DFT results

Q: What does r2SCAN give for zirconium dioxide (ZrO₂) [Pca2₁]?
A: The C44 is 86.1 GPa, the C55 is 83.9 GPa and the C66 is 121 GPa.